DFT results

With MS1, we obtain for Bi on the Hf site (Bi_Hf) in a sheet of Hf1 S6 Zr2 (substituted fraction x = 1/4) a work function φ of 6.82 eV. Calculations on scheelite-type CaWO4 with M05-2X yield a calculated largest energy gap near the Fermi level of 9.238 eV and a calculated ε(lowest unoccupied) − ε(highest occupied) of 9.238 eV. With r²SCAN, we obtain for the monoclinic Bi2 F8 Fe1(010) surface (space group No. 12) (3.7 Å slab) a net magnetic moment μ of 0.36 μB per atom. With r²SCAN, we obtain for a neutral vacancy on the Y sublattice (V_Y) (next to 1 Ga, 7 In and 6 Y) in monoclinic Ga1 In5 Y6 (space group No. 12) (supercell size: 36 atoms) a DOS within ~0.4 eV of EF of 0.544 states/eV per atom. Calculations on Gd on the Y site (Gd_Y) in ThSi2-type YSi2 (substituted fraction x = 1/10) with PBEsol+U yield a DOS within ~0.4 eV of EF of 0.434 states/eV per atom, a near-EF spin polarization of 0.15 %, a cell spin magnetic moment of 7.097 Bohr magnetons and a largest local spin magnetic moment μ_spin of 6.914 Bohr magnetons. With r²SCAN, we obtain for the orthorhombic Ge1 In1 La3(110) surface (space group No. 69) (5.8 Å slab) a surface energy of 1.04 J/m2. Calculations on Sb on the Bi site (Sb_Bi) in tetragonal Bi1 In2 P1 (space group No. 122) (substituted fraction x = 1/8) with MACE-MPA-0 (machine-learned potential) yield a ΔE_sub of -0.25 eV. With GGA-PBEsol, we obtain for the tetragonal Al3 Ru2 Zn1(101) surface (space group No. 123) (5.8 Å slab) a surface energy of 2.56 J/m2. Calculations on Zn on the Co site (Zn_Co) in rhombohedral Ag1 Co1 (space group No. 166) (substituted fraction x = 1/16) with GGA-PBEsol yield an a-axis lattice constant of 2.678 Å, a c of 13.34 Å, a mean dopant-site bond length (CN = 12) of 2.741 Å and an atomic volume change ΔΩ/Ω0 of 0.698 %. With rMS-RPBEl, we obtain for the monoclinic Al1 Ga1 S1 Se2(010) surface (space group No. 9) (23.0 Å slab) an electron affinity (EA) of 3.55 eV. Calculations on tetragonal Au1 Co8 (space group No. 139) with r²SCAN yield a mean atomic volume of 11.6 A^3/atom. Calculations on a (11-20) film of PdAuSnSb (about 8 Å thick) with GGA-PBEsol yield an a-axis lattice constant of 5.538 Å, a b of 7.302 Å, a mean NN distance of 2.696 Å and a vertical height h between the lowest and highest atoms of 6.370 Å.